Computed values

Formula & Space group & Case & Functional & Remark & Result \\
\hline
α-quartz SiO2(10-10) with 7.6 vicinal silanols per nm² & - & reaction O-H* + SiMe3(NMe2) → O-SiMe3* + HNMe2 (first ligand exchange), in-plane supercell area 1.31 nm² & r2SCAN+rVV10 & not checked against measurements; other bonds change too & reaction energy (from the separated reactants to the separated products) -0.79 eV; reaction energy (from the separated reactants to the adsorbed products, before desorption) -1.82 eV; desorption energy of the gaseous product 1.03 eV \\
amorphous In-Ga-Zn-O (In:Ga:Zn = 1:2:1) & - & Zn atom (bonded to 4 O; 3.97 Å from the defect) at an O vacancy holding one H (charge -1; as H on metal; the missing O was bonded to 1 In, 2 Ga and 1 Zn; nearest metals Ga at 1.6 Å, In at 1.8 Å, Ga at 2.1 Å, Zn at 2.6 Å and Zn at 3.6 Å) & HSE06 on r2SCAN geometries & such values missed their lab check; a learned potential made the glass; metals trap two of the electrons, and in HSE06 such forms are almost never as stable as charge +1 & quadrupole coupling C_Q of ⁶⁷Zn 17.0 MHz \\
monoclinic ZrO2 & P21/c & Ti on Zr's site, charge +2, spin 1, about C1 symmetry, nucleus: O with 1 Ti at 1.89 Å and 2 Zr at 2.21 to 2.41 Å, 2.54 Å from the atom with the most spin & r2SCAN on HSE06 geometries & a lower, rearranged state exists; in a test radical the isotropic part was over 25% off the all-electron value & isotropic ¹⁷O hyperfine coupling a -31.4 MHz; axial ¹⁷O hyperfine coupling b (A∥ = a + 2b) -12.6 MHz \\
a free-standing (110) film of 12 cation layers cut from rock salt (Fm-3m) ZnO & - & bare & r2SCAN+rVV10 & not checked against measurements & mean cation Bader charge in cation layer 1 (counted from the surface, mean of both faces) 1.23 e; mean cation Bader charge in cation layer 2 (counted from the surface, mean of both faces) 1.30 e; mean cation Bader charge in cation layer 3 (counted from the surface, mean of both faces) 1.32 e; mean cation Bader charge in cation layer 4 (counted from the surface, mean of both faces) 1.32 e; mean cation Bader charge in cation layer 5 (counted from the surface, mean of both faces) 1.32 e; mean cation Bader charge in cation layer 6 (counted from the surface, mean of both faces) 1.32 e \\